First-principles data

Crystal & Symmetry & Method & ΔEf [eV per atom] \\
\hline
lanthanum nickel aluminum germanide (LaNiAl₄Ge₂) & R-3m, no. 166 & r2SCAN meta-GGA & -0.6 \\
iron arsenide (FeAs₄) & C2/m, no. 12 & r2SCAN meta-GGA & -0.1 \\